With r²SCAN+rVV10, we obtain for Pt_2 on single-layer MoSe2 (most stable flat-lying geometry) (remark: the flat form isn't level) a minimum intra-cluster Pt-Pt bond length of 2.64 Å, a min. distance to a surface selenium atom of 2.28 Å, a net atomic charge summed over the cluster, Bader method of -0.31 e, a Σm_Hirshfeld over the cluster atoms (spin only) of 0.0 μB and an adhesion energy relative to the free cluster frozen in its supported geometry (positive = bound) of 3.27 eV. With r²SCAN+rVV10, we obtain for Pt_2/β-Si3N4(10-10), NH2 density 4.5 nm⁻², NH density 4.5 nm⁻² (lowest in energy among the heaped or upright isomers) (remark: may include a change of the surface itself; an atom lies within the surface) a minimum intra-cluster Pt-Pt bond length of 2.34 Å, a min. distance to a surface nitrogen atom of 2.13 Å, a net atomic charge summed over the cluster, Bader method of -0.39 e, a Σm_Hirshfeld over the cluster atoms (spin only) of 0.0 μB and an adhesion energy relative to the free cluster frozen in its supported geometry (positive = bound) of 2.78 eV.